| Compound | Space group | System | Functional | Electronic density of states near the Fermi level (within about 0.2 eV) [states/eV per atom] | Elastic strain energy [meV/atom] | ⟨σ∥⟩ (tension positive) [GPa] |
|---|---|---|---|---|---|---|
| B6CaCrV | Imm2 | biaxially strained by +1.6% in the (001) plane, cell otherwise fixed | HSE12s | 0.311 | 7.695 | 8.038 |